formula, space group, system, theory, remark, result
Fe3B, I-42m, -, OFR2, -, computed band-gap energy 0.0 eV
Ru2Ni, Pnma, -, PBEsol, -, DOS near EF (about ±0.4 eV) 1.168 states/eV per atom
Lu3ZrRu4, C2/m, -, BLYP, -, computed band-gap energy 0.0 eV
SiSb, R3m, -, HSE06+D3(BJ), -, volume 26 Å³/atom
CoNi3Si8, Cmmm, +1.5% (010) biaxial strain, r²SCAN, -, volume 13 Å³/atom
PbSiGe2, Amm2, [100] axis strained uniaxially by +0.8%, WC, -, DOS near EF (about ±0.2 eV) 0.082 states/eV per atom
Sr3Ca3SeTeS4, C2, -, HSE06, -, computed lowest direct band-gap energy E_dir 3.288 eV
Co2PtNi, Pmma, -, rMS-RPBEl, doubtful: it includes the strain energy of another functional's geometry, formation enthalpy -0.1 eV per atom
Fe4Pt3Pd, C2/m, -, EAM (force field), -, isotropic shear modulus μ (Hill approximation) 57.73 GPa; isotropic Young's modulus in the Voigt–Reuss–Hill (VRH) scheme 158.4 GPa; ν_VRH 0.372; longitudinal wave speed cL in a polycrystal 4.387 km s⁻¹; transverse acoustic velocity vT in polycrystalline form 1.981 km s⁻¹; elastic-constant Debye temperature TD 283.5 K
ordered Sb2S1.5SeTe0.5, P3m1, [1-100] axis strained uniaxially by +0.75%, HSE06+D3, -, volume 27 Å³/atom
okayamalite (Ca2B2SiO7), -, [100] axis strained uniaxially by +1%, PBEsol, -, computed lowest direct band-gap energy E_dir 5.948 eV
Sr3GeO5, P-43m, -, r²SCAN, -, volume 17 Å³/atom